Simulation summary

Task: estimate the ωB97M-V//ωB97X-D3(BJ) result for the gas-phase dissociative ionization e⁻ + Mn(MeCp)(CO)2 → Mn(CO)2 + MeCp⁺ + 2 e⁻ (remark: not checked against measurements; a ground state's spin is unsure).
Answer: 0 K thermochemical threshold energy 11.71 eV

Task: estimate the r2SCAN-D4//ωB97X-D3(BJ) result for the gas-phase ion-pair formation e⁻ + MgEt(NH2) → MgEt⁺ + NH2⁻ + e⁻ (remark: not checked against measurements).
Answer: 0 K thermochemical threshold energy 9.33 eV

Q: What does B2GP-PLYP-D3(BJ)//ωB97X-D3(BJ) give for IrH2⁺ formation from gas-phase IrH3 (e⁻ + IrH3 → IrH2⁺ + H + 2e⁻) (remark: not checked against measurements)?
A: The 0 K thermochemical threshold energy is 11.93 eV.

Task: estimate the PBE0-D3(BJ)//ωB97X-D3(BJ) result for the AlF2 + O⁺ + 2e⁻ channel in the electron ionization of gas-phase AlOF2 (remark: not checked against measurements).
Answer: 0 K thermochemical threshold energy 18.23 eV

Q: What does r2SCAN-D4//ωB97X-D3(BJ) give for the gas-phase dissociative electron attachment e⁻ + chd → C6H7⁻ (SMILES [CH]1C=CC=CC1) + H (parent molecule: 1,3-cyclohexadiene) (remark: not checked against measurements)?
A: The 0 K thermochemical threshold energy is 2.52 eV.

Q: What does ωB97M-V//ωB97X-D3(BJ) give for electron ionization of gaseous ZrF(OH)3 with neutral loss of ZrF(OH)2 to leave OH⁺ and 2 free electrons (remark: not checked against measurements)?
A: The 0 K thermochemical threshold energy is 18.41 eV.

Q: What does CCSD(T)//ωB97X-D3(BJ) give for the gas-phase electron-impact dissociative ionization ZrO + e⁻ → Zr⁺ + O + 2e⁻ (remark: not checked against measurements; a large triples correction; a ground state's spin is unsure; an atom's spin-orbit lowering may be too small)?
A: The 0 K thermochemical threshold energy is 14.46 eV.

Task: estimate the PBE0-D3(BJ)//ωB97X-D3(BJ) result for the gas-phase ion-pair dissociation e⁻ + BCl(AsH3) → B(AsH3)⁺ + Cl⁻ + e⁻ (remark: not checked against measurements; the neutral has a lower form).
Answer: 0 K thermochemical threshold energy 8.28 eV

Q: What does PBE0-D3(BJ)//ωB97X-D3(BJ) give for the gas-phase ion-pair formation e⁻ + MgCpBr → MgCp⁺ + Br⁻ + e⁻ (remark: not checked against measurements)?
A: The 0 K thermochemical threshold energy is 7.56 eV.

Task: estimate the PBE0-D3(BJ)//ωB97X-D3(BJ) result for the gas-phase dissociative electron attachment e⁻ + RhBr4 → RhBr3⁻ + Br (remark: not checked against measurements; a ground state's spin is unsure).
Answer: 0 K thermochemical threshold energy -2.29 eV

Q: What does B2GP-PLYP-D3(BJ)//ωB97X-D3(BJ) give for the gas-phase dissociative ionization e⁻ + tBuBr → CH3CBr(CH2)CH3⁺ (rearranged) + H + 2 e⁻ (parent molecule: tert-butyl bromide) (remark: this method's mean absolute error is over its lab check's limit)?
A: The 0 K thermochemical threshold energy is 11.02 eV.

Task: estimate the r2SCAN-D4//ωB97X-D3(BJ) result for the gas-phase dissociative electron attachment e⁻ + V(OMe) → V + OCH3⁻ (remark: not checked against measurements; a ground state's spin is unsure).
Answer: 0 K thermochemical threshold energy 2.98 eV

Q: What does PBE0-D3(BJ)//ωB97X-D3(BJ) give for gas-phase negative ion formation via e⁻ + B2(OH)4 → HOB(OH)B(O)OH + H⁻ (parent molecule: tetrahydroxydiboron) (remark: not checked against measurements)?
A: The 0 K thermochemical threshold energy is 3.75 eV.

Q: What does CCSD(T)//ωB97X-D3(BJ) give for the dissociative attachment process e + HfBr2 → Br + HfBr⁻ in the gas phase (remark: not checked against measurements)?
A: The 0 K thermochemical threshold energy is 3.91 eV.

Task: estimate the B2GP-PLYP-D3(BJ)//ωB97X-D3(BJ) result for the gas-phase dissociative ionization e⁻ + Ru(acac)(CO)2 → Ru(CO)2 + acac⁺ (rearranged) + 2 e⁻ (acac: acetylacetonato) (remark: not checked against measurements).
Answer: 0 K thermochemical threshold energy 12.65 eV

Task: estimate the ωB97M-V//ωB97X-D3(BJ) result for the gas-phase dissociative ionization e⁻ + Hnacnac → nacnac⁺ (rearranged) + H + 2 e⁻ (parent molecule: N,N'-dimethyl-2,4-pentanediimine (enamine), nacnac: the neutral radical of the N,N'-dimethyl-2,4-pentanediiminato ligand).
Answer: 0 K thermochemical threshold energy 8.26 eV